Q: What does a mean-field microkinetic model on RPBE//rev-vdW-DF2 (worse than guessing on published processes) give for thermal ALD of Mo on Mo(321) from MoH2Cp2, then H2O (doses: 10 Pa for 2 s then 100 Pa for 10 s, with 5 s purges) (remark: this model missed its lab check; every site acts as a step edge in the model; the precursor already loosens a ligand as it lands; the model has no sink for the precursor's carbon, so any that stays limits growth; no sign that the precursor is stable; saturation is unsure, as dense layers rebuild the surface)?
A: The highest temperature of the ALD window (scanned from 50 to 400 °C) is 400 °C.